compound	symmetry	system	theory	remark	result
SiGe (F-43m) with Se on 3.12% of the Ge sites (7.3×10²⁰ cm⁻³)	-	ordered alloy, periodic array of neutral dopants, at the undoped r2SCAN lattice, no spin-orbit coupling	TASK on r2SCAN geometries	not checked against measurements; its carriers are neither clearly free nor bound	conduction band energy at the L point with respect to the CBM in the pristine host 0.541 eV
cubic Nb	Im-3m	cleavage fracture on (211) planes, cleaved between atomic layers spaced 1.35 Å apart	r²SCAN	r2SCAN probably overstates the clean faces' magnetism	cleavage stress σ at an opening of 1.4 Å (unrelaxed) 21.3 GPa; cleavage stress σ at an opening of 1.9 Å (unrelaxed) 14.5 GPa; cleavage stress σ at an opening of 2.6 Å (unrelaxed) 7.22 GPa; cleavage stress σ at an opening of 3.6 Å (unrelaxed) 2.46 GPa
an extra Ga atom in amorphous Ti47N33O20	-	relaxed from the largest voids, mean over sites	PBEsol on r2SCAN geometries	the same calculation in r2SCAN missed its lab check; a learned potential made the glass; the glass settled further at some sites; some hops end in hardly any well; single hops understate the barrier to diffusion	Em of the easiest single hop 1.02 eV; solution energy at the transition state of the lowest-barrier hop (bulk Ga reference) 2.24 eV
reaction Rh(Cp)* → Rh(cyclo[CCHCHCHCH])* + H* on Al/Rh-terminated RhAl(110) precovered with 2.0 Al(CH3) per nm²	-	slab area 1.01 × 10⁻¹⁴ cm² per cell	harmonic transition-state theory on RPBE//rev-vdW-DF2	-	log10(kf/s⁻¹) at 200 °C 0.1; log10(kf/s⁻¹) at 300 °C 2.3; log10(kf/s⁻¹) at 400 °C 3.9
a-In-Ga-O (cation ratio In:Ga = 3:1)	-	metal atom (of those within 4 Å) whose 1s level changes most at an O vacancy (charge +2)	r²SCAN	such values missed their lab check, which had only other elements; a learned potential made the glass; some sites aren't minima in HSE06; some sites include a lasting rearrangement of the glass	absolute value of C_Q(¹¹⁵In), averaged over the 5 sites with 6-fold oxygen coordination 186 MHz
otherwise H-covered Ge(111)	-	reaction I* + H* → HI(g) (recombinative desorption) at two neighbouring top atoms (Ge-I and Sn-H), 1.25 nm² cell	r2SCAN+rVV10	this method missed its lab check on barriers; no saddle was found	Ea 2.30 eV
zinc-blende AsB	-	Au interstitial	HSE	a lower state may be missing; this method missed its lab check	highest thermodynamically stable charge state 1 e; lowest stable charge state q -1 e
O-vacancy defect in an a-In-Sn-O film composition of In:Sn = 5:1 (atomic)	-	no. of sampled sites that can trap electrons: 18, Fermi level position: CBM	DD-PBE0	a learned potential made the glass; not checked against measurements	percentage of sites whose stable charge state is +2 100 %
4H-CSi	-	substitutional Mn on the Si site, 4H structure, k site of the Si sublattice, defect charge -1, 4 unpaired spins, 1E20 defects/cm3, scattering by free electrons and holes omitted, mean over crystal directions	r2SCAN + T-matrix and Boltzmann transport	this method missed its lab check on dopants that give free carriers; the defect's scattering is probably a little low; leaves out scattering by the defect's spin or reorientation; rough, as its electronic state depends on the k-points; sensitive to a small gap between the defect's levels	LTC at room temperature with the defect modelled solely by changes in interatomic force constants 197 W/m·K
β-Ga2O3	-	substitutional Co on the Ga site, at the Ga site with 6 O neighbors (average distance 2.00 Å), spin moment 0 μB in the 0 charge state and 1 μB in the -1 charge state, with the -1 charge state in a metastable structure	HISS	the spin is unsure; a lower electronic state was found; a real capture probably passes through an excited state; the host also self-traps holes; such barriers missed their lab check, and real ones can be far lower	height of the crossing point above the initial-state minimum in the configuration coordinate diagram, hole capture at q = -1 0.72 eV; Marcus barrier for hole capture in charge state -1 0.69 eV
transition state of the gas-phase protolysis Ru(C2H5)Cp(CO)2 + CH3CH2OH → Ru(CH3CH2O)(C2H5)(CO)2 + CpH	-	on the S = 0 spin surface	ωB97X-D3(BJ)	-	modulus of the imaginary frequency ω‡ 728 cm⁻¹; sum of Hirshfeld charges on the atoms of the first reactant 0.11 e
α-cristobalite SiO2(101) with 4.9 single silanols per nm²	-	surface O atom (bonded to Si, and to V of the adsorbate; 0.4 Å below the adsorbate-free surface's top heavy atom) beside the adsorbed product of the step O-VO(OiPr)2* + H → O-VO(OiPr)(OCMe2)* + H2 (earlier: VO(OiPr)3 binds at O-H and loses OiPr as iPrOH), coverage 0.61 per nm²	PBEsol ΔSCF on r2SCAN+rVV10 geometries	its lab check passed, but had no case like this; the product may have lower forms	O 1s core-level binding energy (CLBE, from the surface's pre-adsorption vacuum level, aligned to one measured peak) 536.11 eV; ΔBE(O 1s) vs. the substrate peak -1.83 eV
gas-phase conversion of TiHI3 to TiH2I2 via protonolysis by H2 with release of HI	-	-	collision-limit rate theory on CCSD(T)//ωB97X-D3(BJ)	the same calculation in ωB97M-V missed its lab check on rates; no saddle was found, and the real rate may be far lower; the pair may lose H2 instead	upper limit to log₁₀ k at 100 °C (high-pressure limit, k in cm³ molecule⁻¹ s⁻¹) -34.4; upper limit to log₁₀ k at 200 °C (high-pressure limit, k in cm³ molecule⁻¹ s⁻¹) -28.6; upper limit to log₁₀ k at 300 °C (high-pressure limit, k in cm³ molecule⁻¹ s⁻¹) -24.8; upper limit to log₁₀ k at 400 °C (high-pressure limit, k in cm³ molecule⁻¹ s⁻¹) -22.2
clean W(110) surface	-	band of the antisymmetric C-H stretch of CH3 bonded to C (2 modes per cell) at the reacting site after the step EtSH → SEt* + H* (EtSH dissociates at a bond to H), computational cell 1.1 nm² in area	GGA-PBEsol	such values missed their lab check in r2SCAN+rVV10; the product may have lower forms	intensity-weighted ⟨ν̃_harm⟩ 3028 cm⁻¹
cubic In2O3	-	In vacancy complexed with substitutional Zr on the In site, charge-state-specific ground-state geometry	DD-r2SCAN	not checked against measurements	min eig(Pij), elastic dipole tensor, q = -2, EF − E_VBM = 0 (positive for expansion) 4.2 eV; middle eigenvalue of the elastic dipole tensor, charge state -2, EF at the valence band maximum (positive for lattice expansion) 5.0 eV; largest principal value of the elastic dipole tensor in charge state -2 with the Fermi level at the VBM (positive for lattice expansion) 10.8 eV
gaseous Rh(iPr-amd)(C2H4)	-	name: (N,N'-diisopropylacetamidinato)(ethylene)rhodium	G0W0@ωB97X-D3(BJ)//ωB97X-D3(BJ)	not checked against measurements	vertical ionization energy from occupied level 7 (counted from the HOMO, degenerate levels as one) 11.2 eV; vertical ionization energy from occupied level 8 (counted from the HOMO, degenerate levels as one) 11.4 eV; vertical ionization energy from occupied level 9 (counted from the HOMO, degenerate levels as one) 12.2 eV; vertical ionization energy from occupied level 10 (counted from the HOMO, degenerate levels as one) 12.3 eV; vertical ionization energy from occupied level 11 (counted from the HOMO, degenerate levels as one) 12.6 eV; vertical ionization energy from occupied level 12 (counted from the HOMO, degenerate levels as one) 12.8 eV
gaseous PH2I	-	name: iodophosphine	binary-encounter-Bethe (BEB) theory on G0W0 levels//ωB97X-D3(BJ)	not checked against measurements	total electron-impact ionization cross section at 10 eV 0.122 Å²; total electron-impact ionization cross section at 12 eV 1.10 Å²; total electron-impact ionization cross section at 15 eV 2.93 Å²; total electron-impact ionization cross section at 20 eV 5.56 Å²; total electron-impact ionization cross section at 30 eV 8.65 Å²; total electron-impact ionization cross section at 50 eV 10.3 Å²
anatase cell of 16 TiO2 units with 1 La and 1 P occupying Ti positions	-	lowest-energy config. found, stress σ = 0, s.g. P1	r2SCAN+rVV10	not checked against measurements	normalized projection of the VBM onto O atoms 0.96; proportion of the conduction band edge derived from titanium states 0.96
wurtzite GaN	P63mc	As on N's site next to Li on Ga's site, in its lowest form at each charge	HSE	not checked against measurements	formation energy relative to the unstrained crystal at -1.5% hydrostatic volume strain, defect charge 0 175 meV; formation energy relative to the unstrained crystal at +1.5% hydrostatic volume strain, defect charge 0 -184 meV; E_form(ε_biax = -2%) − E_form(ε_biax = 0), (001) plane, q = 0 60 meV; E_form(ε_biax = +2%) − E_form(ε_biax = 0), (001) plane, q = 0 -170 meV; formation enthalpy change of the defect in charge state 0 with uniaxial loading along [100] to -1% strain, preferred orientation -133 meV; formation enthalpy change of the defect in charge state 0 with uniaxial loading along [100] to +1% strain, preferred orientation -101 meV
SiH4 adsorbed on the (110) face of molybdenum with an existing adlayer of 2.3 acac/nm²	-	1.75 nm² cell, acac: acetylacetonate	optB88-vdW//rev-vdW-DF2	the same calculation in rev-vdW-DF2 missed its lab check on clean surfaces; an adsorbed state may be short-lived; it may split as it lands; the layer has a lower arrangement that the search missed; the clean surface's cell may differ in width	adsorption energy penalty vs. the clean surface (positive = weaker binding) 0.30 eV
C-type O3Y2	-	H interstitial, spin-polarized, total moment 0 μB at charge state +1 and 1 μB at charge state 0	DD-r2SCAN	one charge is never the lowest (negative U); the host also self-traps holes; such values missed their lab check	spectral width of the emission at T = 0 K (h⁺ capture, initial q = 0) 0.57 eV
bare monoclinic ZrO2(-111)	-	F atom (bonded to C; F-C 1.31 Å; one of 2 alike) of intact adsorbed hexafluorobutadiene, coverage 0.75 per nm²	HSE06 ΔSCF on r2SCAN+rVV10 geometries	its lab check passed, but had no case like this; at best metastable, as a reacted form is lower	F 1s core-level binding energy (CLBE, from the surface's pre-adsorption vacuum level, aligned to one measured peak) 693.38 eV
ZnInGaO4	R3m	Cd on In's site	r²SCAN	this charge state isn't settled	closest cadmium–oxygen distance, charge state +1 2.25 angstrom; off-centre displacement of the Cd atom at charge +1 0.07 angstrom
AlN	-	N vacancy complexed with substitutional C on the N site, defect charge +1, Cs point symmetry	r²SCAN	-	mean C–Al distance (defect C to 3 Al neighbours) 1.886 angstrom; total spin magnetic moment 1 μB
the reaction N2H4* → 2 NH2* on Ir(211) precovered with 1.6 (MeCp) per nm²	-	1.82 nm² cell	optB88-vdW//rev-vdW-DF2	the same calculation in rev-vdW-DF2 missed its lab check on clean surfaces' barriers	activation barrier relative to the adsorbed reactant 0.15 eV; activation barrier for the back reaction starting from separately adsorbed products 2.66 eV
monoclinic HfO2	P21/c	Al on Hf's site next to Nb on Hf's site, charge -1, spin 1/2, about C1 symmetry, nucleus: O with 1 Al at 2.10 Å, 2 Hf at 2.15 to 2.35 Å and 1 Nb at 2.24 Å, 2.24 Å from the atom with the most spin	PBEsol on HSE06 geometries	-	isotropic ¹⁷O HFCC 0.39 MHz; anisotropic part b of the ¹⁷O hyperfine interaction (A∥ = a_iso + 2b) -3.15 MHz; integrated spin magnetization in the atom's Voronoi volume 0.025 electrons
hexagonal La2O3	P-3m1	Fe on La's site, charge +3, spin 2, about C1 symmetry, nucleus: O with 1 Fe at 1.71 Å and 3 La at 2.47 to 2.50 Å, 1.71 Å from the atom with the most spin	HSE	this charge is never the stable one; a lower, rearranged state exists	integrated p spin density inside the atomic PAW sphere -0.007 electrons
loss of one H atom from adsorbed RuH(PF3) to the Al/Ru-terminated RuAl(110) surface, leaving Ru(PF3)* and H*	-	-	rev-vdW-DF2	this method missed its lab check; a ligand is bound by another atom than usual; the barrier may be far too high, as the path may not begin at the reactant's lowest pose	activation barrier relative to the adsorbed reactant 0.53 eV
cubic Si	Fd-3m	W_i at the Frank partial (vacancy type), Burgers vector 1/3⟨111⟩, line along ⟨110⟩, fault plane (111), core structure: 5/7 ring, with every atom fourfold, one defect per 15.4 Å of line	dielectric-dependent r2SCAN hybrid on r2SCAN geometries	the same calculation in r2SCAN missed its lab check	binding energy to the dislocation in charge state 0 (positive = attractive) 1.58 eV
the reactant complex of the gas-phase ligand exchange Ru(acac)2(CO)2 + Al(CH3)2Cl → Ru(acac)Cl(CO)2 + Al(acac)(CH3)2	-	singlet; acac: acetylacetonate	r2SCAN-D4//ωB97X-D3(BJ)	not checked against measurements	enthalpy at 298 K with respect to the infinitely separated reactants -87.8 kJ mol⁻¹
trigonal NNb2	P-31m	F interstitial, other low-energy F position, 6 Nb + 2 N coordination, distance to nearest ideal Nb site 2.17 Å	r²SCAN	not checked against measurements	energy above the r2SCAN ground-state configuration (F coordinated by 4 Nb and 3 N, ZPE not included) 0.23 eV
a shorted capacitor of polar (Pca21) Hf0.5Zr0.5O2 (111) between Rh(111) electrodes	-	6 cation planes thick, ordered alloy, fcc Rh strained to fit the film, abrupt single-domain model, polarization counted from cubic fluorite, with 1/2 O removed for each outermost cation at its top interface, polarized away from the top interface	r2SCAN+rVV10	not checked against measurements	Pz(film center)/Pz(bulk) 111 %